Simulation summary

[r2SCAN+U] tetragonal Na3 O4 V1 (I-42m): shear modulus of elasticity = 20 GPa, Young's modulus E = 54 GPa
[r²SCAN] KLaBiScO6 (Pc): shear modulus of elasticity = 70 GPa, Young's modulus E = 180 GPa
[r²SCAN] tetragonal Ni2 Pt1 Ta1 (I4/mmm): shear modulus of elasticity = 104 GPa, Young's modulus E = 274 GPa
[r2SCAN+rVV10] monoclinic Cs3 Ge1 Te3 (C2/c): shear modulus of elasticity = 8 GPa, Young's modulus E = 21 GPa
[r²SCAN] monoclinic Na1 Se2 Si1 (P2/c): shear modulus of elasticity = 14 GPa, Young's modulus E = 34 GPa
[r²SCAN] Cu2GeTe2S (Imm2): shear modulus of elasticity = 26 GPa, Young's modulus E = 69 GPa
[r2SCAN+rVV10] cubic Cu4 Hf3 S8 (P4_332): shear modulus of elasticity = 18 GPa, Young's modulus E = 51 GPa
[r2SCAN+rVV10] trigonal C1 Hf2 S2 (P-3m1): shear modulus of elasticity = 32 GPa, Young's modulus E = 82 GPa